First-principles data

SiOCH, modeled as methylated amorphous SiO2 with 2.8 Si-CH3 and 1.4 OH per nm², tris(acetylacetonato)ruthenium adsorbed on a full inhibitor layer of acetic acid (bound by AcOH + OH* → C2H3O2* + H2O; 0.7 per nm²), 1.45 nm² cell, gas at 10 Pa | transition-state theory on rev-vdW-DF2//r2SCAN+rVV10 (remark: not checked against measurements; crowded by its periodic images; one patch of a glass that a learned potential made; the slab may have a lower form; with estimated vibrations) | log₁₀ of the equilibrium fractional surface coverage of the undissociated molecule at 250 °C, reactions excluded: -7.0